Calculated properties

[GGA-PBE] Ga2Al2Sb3P in No. 156, +1.5% biaxial strain parallel to (0001) (remark: doubtful: it includes the strain energy of another functional's geometry): strain energy = -2.973 meV atom⁻¹
[GGA-PBEsol] Fe6PdNi in P4/mmm: a-axis length = 3.887 Å, unit cell dimension c = 6.217 Å, volumetric mass density = 8.840 g cm⁻³, average nearest-neighbor distance ⟨dNN⟩ = 2.465 Å, shortest Pd–neighbor distance in the first coordination shell = 2.539 Å, maximum distance from Pd to its first-shell neighbors = 3.109 Å
[CHGNet 0.3.0 (machine-learned potential)] SrSnTi2O6 in No. 123, under 8 GPa pressure: mean atomic volume = 11.7 Å³/atom
[PBE+rVV10L] Bi2SbSe3 in No. 156, at the lattice parameters of Bi2SbTe3: electronic DOS in a window of about ±0.4 eV centered on the Fermi energy = 0.154 states/eV per atom
[LDA] ZrSi4C3Ge2 in No. 156 (remark: doubtful: it includes the strain energy of another functional's geometry): enthalpy of formation = 0.03 eV atom⁻¹
[HSE06@PBE] ferroelectric lithium metaniobate, +1% uniaxial deformation along [1-100]: calculated band gap Eg = 5.42 eV [measured: unstrained LiNbO3 (trigonal, R3c): band gap = 4.0 eV]
[vdW-DF2] ordered Mg0.5Hg0.5Se in No. 156: K0 = 38 GPa
[rVV10] Pb2Si2Se3Te3 in Cm: a-axis length = 22.18 Å, b = 3.761 Å, unit cell dimension c = 7.146 Å, volumetric mass density = 6.183 g cm⁻³, average nearest-neighbor distance ⟨dNN⟩ = 2.662 Å, conventional unit-cell parameter β = 100.7 degrees